Formula & Case & Method & Remark & ΔEB(Cr 2p3/2) relative to Cr bound to 6 C in Cr(CO)6(g) [eV] \\
\hline
hydroxylated α-cristobalite SiO2(101) (single silanols, 4.9 OH/nm²) & Cr atom (in C5CrO5; bonded to 5 C, and to O of the surface) of the adsorbed product of the step Cr(CO)6 → Cr(CO)5* + CO, coverage 0.61 per nm² & HSE06 ΔSCF on r²SCAN+rVV10 geometries & not checked against measurements; the product may have lower forms; less sure for a transition metal in a compound & -1.15 \\